EuS2 (space group Immm) / GGA-PBEsol / average volume per atom: 22.7 A^3/atom